Relaxed structures from a DFT study of Si on As's site at the As core of the 30° Shockley partial in AlAs (F-43m)

They can include metastable forms and reference structures, such as a clean host or a free molecule. Learned potentials proposed many of the starting structures, and made any amorphous part.

The defect in the dipole's cell (Al288As287Si, charge -1), relaxed in r2SCAN:
576
Lattice="21.4726 -19.6914 0.9582 20.3661 19.6914 -0.876 0 0 16.0645" pbc="T T T"
As 12.512 9.421 -0.378
Al 14.849 10.231 -0.255
Al 28.769 10.241 -0.313
As 17.217 6.142 -0.206
As 24.186 6.131 -0.177
Al 26.498 6.947 -0.232
Al 19.541 6.952 -0.174
As 19.515 9.41 -0.187
As 26.465 9.402 -0.235
Al 21.835 10.226 -0.182
As 14.877 12.694 -0.228
Al 17.211 13.511 -0.153
Al 24.153 13.505 -0.178
Al 24.255 3.675 -0.12
As 21.837 12.684 -0.146
As 17.276 15.97 -0.063
As 24.181 15.962 -0.1
Al 15.228 0.41 0.045
Al 22.065 0.399 0.027
Al 19.611 16.806 -0.041
As 12.993 -0.454 0.124
Al 26.907 -2.861 0.223
Al 12.997 -2.911 0.283
As 29.341 -6.95 0.382
As 31.692 -3.597 0.37
Al 10.747 -6.299 0.469
Al 31.67 -6.081 0.473
As 10.772 -3.902 0.468
As 8.403 -7.014 0.592
Al 6.118 -2.884 0.7
Al 34.047 -2.819 0.827
As 6.142 -0.416 0.85
Al 3.914 0.44 0.962
As 41.278 -0.422 1.065
Al 38.98 0.41 1.13
As 34.211 -0.375 1.225
As 4.234 2.888 1.209
Al 6.598 3.689 1.271
As 6.652 6.153 1.377
Al 34.545 3.749 1.476
As 34.586 6.198 1.512
Al 9.001 6.934 1.549
As 32.237 3.02 1.634
Al 11.346 10.267 1.607
As 9.579 -0.61 1.719
As 11.434 2.809 1.656
As 13.704 6.136 1.706
Al 29.955 7.009 1.657
As 29.939 9.453 1.676
Al 13.752 3.671 1.778
Al 27.723 3.682 1.827
As 20.708 6.134 1.842
As 27.663 6.143 1.77
Al 23.025 6.949 1.832
Al 16.034 6.952 1.788
As 16.021 9.414 1.765
As 22.994 9.406 1.822
Al 18.35 10.229 1.819
Al 25.31 10.223 1.781
As 25.303 12.678 1.813
As 30.079 -0.429 1.918
As 18.457 2.862 1.89
As 25.419 2.858 1.892
Al 20.774 3.677 1.902
As 18.366 12.689 1.856
Al 20.69 13.51 1.872
Al 23.065 16.805 1.933
As 23.255 -0.421 2.037
Al 25.56 0.402 2.003
As 20.743 15.97 1.959
As 16.312 -0.414 2.105
Al 11.756 0.379 2.051
Al 18.609 0.408 2.056
As 18.759 -16.817 2.208
Al 21.075 -15.988 2.17
As 21.144 -13.526 2.247
As 21.078 -3.691 2.18
Al 16.431 -2.871 2.212
Al 23.395 -2.876 2.183
Al 16.527 -12.689 2.308
Al 23.468 -12.708 2.255
As 16.531 -10.234 2.332
As 23.491 -10.246 2.283
Al 18.844 -9.42 2.286
Al 25.819 -9.431 2.325
As 18.821 -6.963 2.268
As 25.811 -6.97 2.296
Al 21.137 -6.148 2.25
As 14.136 -3.705 2.307
As 28.097 -3.689 2.271
Al 30.42 -2.83 2.306
Al 32.212 0.668 2.302
Al 14.178 -6.161 2.352
Al 28.14 -6.147 2.366
Al 9.574 -2.979 2.388
As 30.495 -10.276 2.467
Al 11.895 -9.452 2.467
As 11.882 -7.009 2.499
As 32.84 -6.944 2.513
Al 7.246 -6.193 2.61
Al 35.184 -6.158 2.727
As 7.263 -3.747 2.664
Al 7.527 0.396 2.728
As 35.24 -3.697 2.815
Al 37.595 -2.886 2.91
As 2.836 -0.422 2.978
Al 0.549 0.419 3.036
As 37.817 -0.431 3.115
Al 35.517 0.373 3.215
As 7.815 2.82 3.265
As 35.665 2.855 3.444
Al 33.433 6.995 3.541
Al 10.183 3.585 3.593
As 10.18 6.074 3.588
As 12.512 9.416 3.639
Al 31.143 3.824 3.675
As 31.102 6.256 3.662
Al 12.508 6.938 3.69
Al 28.781 10.25 3.698
As 14.941 2.855 3.828
As 28.887 2.859 3.824
As 17.211 6.133 3.811
As 24.192 6.136 3.837
Al 19.536 6.949 3.843
Al 26.503 6.96 3.781
As 19.516 9.409 3.829
As 26.472 9.416 3.779
Al 14.846 10.233 3.762
Al 21.838 10.228 3.834
As 14.868 12.7 3.79
Al 24.168 13.513 3.837
As 21.948 2.858 3.919
Al 17.271 3.673 3.88
Al 24.255 3.678 3.893
As 21.849 12.689 3.869
Al 17.203 13.511 3.866
As 24.222 15.976 3.913
As 26.688 -0.421 4.045
Al 22.094 0.403 4.035
Al 28.992 0.381 3.963
As 17.259 15.971 3.961
Al 19.591 16.803 3.978
As 19.798 -0.419 4.056
Al 15.081 0.405 4.078
As 22.221 -16.81 4.173
Al 17.601 -15.995 4.231
Al 24.554 -15.984 4.18
As 17.608 -3.696 4.214
As 24.574 -3.696 4.213
Al 19.912 -2.874 4.18
Al 26.896 -2.868 4.246
As 12.753 -0.428 4.189
As 17.669 -13.529 4.3
As 24.627 -13.522 4.268
Al 19.984 -12.707 4.263
Al 26.961 -12.706 4.331
As 20.001 -10.244 4.291
As 26.995 -10.239 4.348
Al 22.322 -9.427 4.287
As 15.354 -6.975 4.342
As 22.306 -6.967 4.267
Al 17.661 -6.152 4.279
Al 24.63 -6.154 4.291
Al 12.954 -2.881 4.302
As 13.071 -10.257 4.443
Al 15.375 -9.427 4.353
As 29.345 -6.946 4.398
As 31.706 -3.588 4.381
Al 29.331 -9.424 4.451
Al 10.692 -6.143 4.488
Al 31.675 -6.077 4.487
As 10.643 -3.659 4.496
As 8.396 -6.991 4.607
Al 6.182 -2.894 4.715
Al 34.085 -2.85 4.829
As 6.435 -0.428 4.814
Al 4.099 0.411 4.943
Al 32.282 0.667 4.89
As 41.21 -0.423 5.097
Al 38.916 0.413 5.167
As 4.267 2.871 5.215
As 34.421 -0.443 5.26
Al 6.619 3.673 5.268
As 6.663 6.14 5.378
Al 34.568 3.753 5.477
As 34.595 6.2 5.53
Al 9.005 6.933 5.56
Al 11.346 10.267 5.622
As 11.393 2.787 5.7
As 32.28 2.998 5.654
As 13.693 6.119 5.726
Al 29.949 7.018 5.686
As 29.936 9.461 5.696
Al 13.736 3.65 5.806
Al 27.714 3.687 5.816
As 27.658 6.147 5.782
Al 16.027 6.943 5.804
Al 23.026 6.947 5.846
As 16.018 9.406 5.779
As 22.993 9.404 5.838
Al 18.348 10.224 5.834
Al 25.308 10.217 5.799
As 25.296 12.671 5.835
As 18.462 2.861 5.903
As 25.412 2.859 5.905
Al 20.778 3.676 5.917
As 20.709 6.133 5.857
As 18.367 12.685 5.868
Al 20.692 13.509 5.884
Al 23.069 16.81 5.936
As 30.276 -0.363 5.961
Al 18.622 0.407 6.038
Al 25.529 0.402 6.034
As 20.748 15.97 5.964
As 16.328 -0.422 6.056
As 23.233 -0.424 6.067
As 18.744 -16.816 6.226
Al 21.064 -15.986 6.188
As 21.077 -3.693 6.203
Al 16.437 -2.877 6.21
Al 23.391 -2.877 6.203
As 21.139 -13.524 6.265
Al 16.533 -12.687 6.324
Al 23.462 -12.7 6.273
As 23.491 -10.239 6.299
Al 18.846 -9.42 6.305
Al 25.821 -9.423 6.345
As 18.821 -6.963 6.291
As 25.819 -6.959 6.313
Al 21.137 -6.15 6.27
As 14.142 -3.716 6.286
As 28.122 -3.667 6.283
Al 30.451 -2.794 6.318
Al 11.659 0.384 6.268
As 16.533 -10.232 6.354
Al 11.895 -9.455 6.448
As 11.884 -7.01 6.442
Al 14.185 -6.171 6.351
Al 28.15 -6.132 6.381
As 30.496 -10.278 6.481
As 32.836 -6.944 6.529
Al 7.24 -6.213 6.64
Al 9.542 -3.013 6.629
As 7.233 -3.768 6.721
Al 35.179 -6.157 6.754
As 35.226 -3.696 6.857
Al 37.579 -2.879 6.938
As 2.87 -0.414 6.92
Al 0.573 0.419 7.002
Al 7.367 0.435 6.957
As 37.765 -0.42 7.174
As 9.542 -0.608 7.26
Al 35.465 0.434 7.304
As 7.78 2.858 7.304
As 35.663 2.892 7.474
Al 10.167 3.604 7.636
As 10.172 6.087 7.608
Al 33.427 7.003 7.554
Al 31.121 3.76 7.666
As 31.111 6.211 7.667
Al 12.506 6.941 7.709
As 12.512 9.419 7.654
Al 28.771 10.239 7.719
As 14.964 2.858 7.842
As 28.853 2.884 7.83
As 17.216 6.141 7.826
Al 26.499 6.948 7.8
As 19.514 9.409 7.845
As 26.466 9.403 7.797
Al 14.849 10.229 7.777
As 14.877 12.693 7.803
Al 29.027 0.434 7.913
As 21.946 2.856 7.938
Al 17.283 3.685 7.892
Al 24.256 3.675 7.912
As 24.186 6.132 7.855
Al 19.54 6.951 7.858
Al 21.835 10.225 7.85
As 21.836 12.683 7.886
Al 17.21 13.51 7.879
Al 24.152 13.501 7.856
As 24.173 15.959 7.933
As 26.727 -0.412 8.032
As 17.275 15.969 7.968
Al 19.609 16.805 7.991
As 19.761 -0.416 8.079
Al 15.235 0.413 8.072
Al 22.068 0.399 8.06
As 22.229 -16.811 8.179
Al 24.563 -15.987 8.185
As 17.591 -3.69 8.233
As 24.583 -3.69 8.227
Al 19.899 -2.872 8.198
As 12.991 -0.461 8.16
Al 17.607 -15.988 8.255
As 17.671 -13.524 8.32
As 24.63 -13.525 8.274
Al 19.985 -12.704 8.282
Al 26.967 -12.72 8.34
As 20.005 -10.243 8.309
Al 22.324 -9.425 8.305
As 22.311 -6.965 8.283
Al 17.65 -6.148 8.297
Al 24.634 -6.148 8.306
Al 13.016 -2.925 8.314
Al 26.907 -2.861 8.255
As 26.996 -10.25 8.361
Al 15.364 -9.424 8.37
As 15.339 -6.968 8.363
As 29.341 -6.951 8.414
As 31.691 -3.597 8.402
As 13.051 -10.235 8.457
Al 29.33 -9.428 8.465
Al 10.747 -6.308 8.497
Al 31.67 -6.082 8.505
As 10.779 -3.897 8.502
As 8.403 -7.013 8.626
Al 6.109 -2.9 8.745
Al 34.047 -2.819 8.859
As 6.153 -0.427 8.883
Al 3.913 0.441 8.992
As 41.274 -0.422 9.095
Al 38.977 0.41 9.161
As 4.238 2.886 9.241
As 34.21 -0.376 9.258
Al 6.603 3.681 9.312
As 6.654 6.146 9.406
Al 34.544 3.749 9.509
As 34.585 6.198 9.544
Al 9 6.936 9.585
Al 11.346 10.267 9.64
As 11.438 2.816 9.697
As 32.236 3.02 9.666
As 13.705 6.138 9.74
Al 29.955 7.009 9.689
As 29.939 9.453 9.708
As 9.597 -0.619 9.796
Al 13.76 3.676 9.817
As 27.663 6.143 9.802
Al 16.036 6.953 9.821
As 16.022 9.414 9.798
Al 25.309 10.221 9.815
As 25.301 12.676 9.848
As 18.458 2.862 9.922
As 25.419 2.858 9.925
Al 20.775 3.676 9.934
Al 27.723 3.682 9.859
As 20.707 6.134 9.874
Al 23.025 6.949 9.864
As 22.994 9.406 9.854
Al 18.35 10.229 9.852
As 18.365 12.689 9.888
Al 20.689 13.51 9.905
As 30.079 -0.429 9.95
Al 25.561 0.402 10.036
As 20.74 15.97 9.991
Al 23.062 16.804 9.97
As 16.306 -0.414 10.135
As 23.255 -0.421 10.07
Al 11.79 0.397 10.098
Al 18.606 0.408 10.085
As 18.759 -16.817 10.241
Al 21.075 -15.987 10.202
As 21.079 -3.691 10.214
Al 16.434 -2.871 10.243
Al 23.395 -2.875 10.215
As 21.143 -13.526 10.279
Al 16.527 -12.689 10.34
Al 23.467 -12.708 10.288
As 23.491 -10.246 10.315
Al 18.844 -9.42 10.319
As 18.822 -6.963 10.302
As 25.811 -6.969 10.328
Al 21.138 -6.148 10.283
As 14.139 -3.706 10.343
As 28.097 -3.689 10.303
Al 30.421 -2.831 10.338
Al 32.212 0.668 10.335
As 16.531 -10.235 10.365
Al 25.818 -9.43 10.357
Al 14.18 -6.164 10.383
Al 28.139 -6.147 10.398
Al 9.574 -3.023 10.439
As 30.495 -10.275 10.498
Al 11.896 -9.453 10.495
As 11.883 -7.01 10.527
As 32.839 -6.944 10.544
Al 7.244 -6.201 10.648
As 7.256 -3.753 10.704
Al 35.184 -6.158 10.759
As 35.24 -3.697 10.847
Al 7.495 0.407 10.783
Al 37.595 -2.886 10.942
As 2.833 -0.422 11.004
As 37.817 -0.431 11.147
Al 0.547 0.419 11.063
Al 35.516 0.373 11.247
As 7.823 2.823 11.305
As 35.664 2.856 11.477
Al 10.198 3.593 11.648
As 10.18 6.08 11.62
Al 33.432 6.996 11.573
Al 31.143 3.824 11.707
As 31.102 6.257 11.694
Al 12.51 6.942 11.726
As 12.513 9.42 11.671
Al 28.78 10.249 11.732
As 17.212 6.134 11.844
Al 26.502 6.959 11.813
As 26.472 9.414 11.812
Al 14.847 10.235 11.795
As 14.869 12.701 11.822
As 14.945 2.858 11.863
As 28.887 2.859 11.856
Al 17.273 3.674 11.912
Al 24.254 3.677 11.925
As 24.191 6.135 11.87
Al 19.537 6.949 11.876
As 19.516 9.409 11.861
Al 21.837 10.228 11.867
As 21.848 12.688 11.901
Al 17.203 13.512 11.899
Al 24.166 13.512 11.873
As 24.22 15.975 11.946
Al 28.992 0.381 11.995
As 21.947 2.858 11.951
As 17.259 15.972 11.993
Al 19.591 16.804 12.012
As 19.794 -0.419 12.087
As 26.688 -0.421 12.078
Al 15.074 0.406 12.109
Al 22.091 0.403 12.067
As 22.221 -16.81 12.204
Al 24.554 -15.984 12.216
As 17.605 -3.695 12.248
As 24.574 -3.696 12.246
Al 19.91 -2.874 12.213
As 12.75 -0.419 12.233
Al 17.6 -15.995 12.263
As 17.668 -13.529 12.333
As 24.627 -13.522 12.298
Al 19.983 -12.706 12.296
As 20.001 -10.244 12.324
Al 22.321 -9.427 12.32
As 22.305 -6.967 12.3
Al 17.659 -6.15 12.311
Al 24.63 -6.154 12.323
Al 12.945 -2.875 12.332
Al 26.896 -2.868 12.279
Al 26.962 -12.707 12.363
As 26.995 -10.24 12.378
Al 15.374 -9.426 12.385
As 15.352 -6.974 12.376
As 29.345 -6.946 12.43
As 31.706 -3.588 12.413
As 13.069 -10.255 12.474
Al 29.332 -9.424 12.483
Al 10.693 -6.145 12.518
Al 31.675 -6.077 12.519
As 10.646 -3.673 12.537
As 8.396 -6.994 12.642
Al 6.182 -2.893 12.766
Al 34.085 -2.85 12.861
As 6.415 -0.428 12.851
Al 32.282 0.667 12.923
Al 4.093 0.411 12.972
As 41.211 -0.423 13.126
Al 38.917 0.413 13.198
As 4.265 2.871 13.246
As 34.421 -0.442 13.292
Al 6.617 3.674 13.313
As 6.663 6.144 13.407
Al 34.568 3.754 13.51
As 34.594 6.202 13.563
Al 9.006 6.934 13.596
As 11.412 2.801 13.726
As 32.28 2.998 13.687
Al 29.949 7.019 13.719
As 29.936 9.46 13.729
Al 11.346 10.269 13.655
Al 13.735 3.662 13.838
Al 27.713 3.687 13.848
As 13.7 6.13 13.759
As 27.658 6.146 13.815
Al 16.031 6.95 13.837
As 16.021 9.412 13.811
Al 25.305 10.214 13.831
As 18.462 2.861 13.937
As 25.411 2.859 13.938
Al 20.777 3.675 13.949
As 20.708 6.132 13.889
Al 23.025 6.945 13.878
As 22.991 9.401 13.87
Al 18.35 10.227 13.866
As 18.368 12.687 13.9
As 25.294 12.665 13.869
Al 20.692 13.511 13.917
As 30.276 -0.363 13.993
As 20.748 15.971 13.997
Al 23.071 16.811 13.971
As 16.323 -0.419 14.089
As 23.231 -0.424 14.098
Al 18.616 0.407 14.07
Al 25.527 0.402 14.066
Al 21.064 -15.986 14.22
As 21.075 -3.693 14.236
Al 16.428 -2.875 14.243
Al 23.39 -2.877 14.235
As 18.744 -16.816 14.258
As 21.139 -13.524 14.296
Al 23.463 -12.7 14.305
As 23.492 -10.239 14.331
Al 18.845 -9.419 14.338
As 18.82 -6.962 14.323
As 25.82 -6.96 14.345
Al 21.135 -6.149 14.303
As 14.133 -3.709 14.32
As 28.123 -3.667 14.316
Al 11.584 0.372 14.31
Al 16.533 -12.686 14.356
As 16.532 -10.231 14.387
Al 25.822 -9.423 14.376
Al 14.179 -6.163 14.383
Al 28.151 -6.132 14.414
Al 30.451 -2.794 14.351
As 30.497 -10.276 14.513
Al 11.894 -9.452 14.481
As 11.881 -7.01 14.477
As 32.837 -6.943 14.562
Al 7.234 -6.209 14.674
Al 9.545 -2.938 14.668
Al 35.18 -6.156 14.786
As 7.245 -3.777 14.754
As 35.227 -3.695 14.89
Al 37.58 -2.878 14.971
As 2.867 -0.413 14.952
Al 0.573 0.419 15.034
Al 7.418 0.417 14.992
As 37.767 -0.419 15.207
Si 9.549 -0.591 15.292
Al 35.467 0.434 15.336
As 7.767 2.867 15.34
As 35.664 2.892 15.506
As 10.173 6.084 15.64
Al 33.426 7.005 15.587
Al 10.157 3.595 15.652
Al 31.121 3.761 15.698
As 31.111 6.211 15.7
Al 12.504 6.943 15.74
Al 29.027 0.434 15.945
As 14.964 2.858 15.872
As 28.853 2.884 15.862
Al 17.279 3.685 15.925
As 21.945 2.855 15.97
As 19.758 -0.416 16.111
As 26.726 -0.412 16.064
As 22.228 -16.811 16.211
Al 24.563 -15.987 16.218
Al 19.895 -2.871 16.23
Al 17.607 -15.988 16.287
As 24.63 -13.524 16.306
Al 19.986 -12.704 16.314
As 20.005 -10.243 16.34
Al 22.325 -9.425 16.337
As 22.311 -6.965 16.315
Al 17.647 -6.146 16.329
Al 24.634 -6.149 16.338
As 17.586 -3.689 16.264
As 24.583 -3.69 16.259
As 17.671 -13.524 16.352
Al 26.969 -12.719 16.372
As 26.996 -10.249 16.392
Al 15.362 -9.421 16.402
As 15.335 -6.965 16.394
As 13.049 -10.233 16.491
Al 29.331 -9.428 16.498
